DFT results

[r2SCAN+rVV10] AlN(10-10) with 1 ML NH2 atop surface Al and 1 ML H atop surface N (one per site), band of the Al-N stretch of NH2 bonded to Al (2 modes per cell) at the reacting site after the step N-H* + Hf(NMe2)4 → N-Hf(NMe2)3* + HNMe2, 0.9 nm² supercell (remark: noisy force constants; the product may have lower forms): Cartesian force constant between the bond's two atoms (along the bond) = 15.6 eV/Å²